{"compound": "trigonal MgI2 (0001) covered by rhombohedral Sb (0001)", "method": "r2SCAN+rVV10", "d_min (film–substrate) [Å]": 4.17, "interfacial dipole energy [eV]": 0.292}
{"compound": "cubic BaSnO3 (100) covered by cubic TiW (100) [bcc (100)]", "method": "r2SCAN+rVV10", "d_min (film–substrate) [Å]": 1.84, "interfacial dipole energy [eV]": 0.474}
{"compound": "SiO2 (100) (I-42d) covered by rhombohedral AlF3 (01-12), fit 2", "method": "r2SCAN+rVV10", "d_min (film–substrate) [Å]": 1.66}
{"compound": "rhombohedral B (10-11) covered by cubic Al (111), fit 3", "method": "r2SCAN+rVV10", "d_min (film–substrate) [Å]": 2.16}
{"compound": "rhombohedral GaF3 (01-12) covered by cubic Ag (111), fit 4", "method": "r2SCAN+rVV10", "d_min (film–substrate) [Å]": 2.46, "interfacial dipole energy [eV]": -1.58}
{"compound": "cubic PbF2 (111) covered by cubic Pt (111), fit 2", "method": "r2SCAN+rVV10", "d_min (film–substrate) [Å]": 2.09, "interfacial dipole energy [eV]": 0.348}
{"compound": "rhombohedral ZnTiO3 (10-14) covered by cubic Pt (111)", "method": "r2SCAN+rVV10", "d_min (film–substrate) [Å]": 1.97, "interfacial dipole energy [eV]": 0.364}
{"compound": "tetragonal CuAlTe2 (001) covered by tetragonal SnF4 (001), fit 2", "method": "r2SCAN+rVV10", "d_min (film–substrate) [Å]": 1.66, "interfacial dipole energy [eV]": 2.45}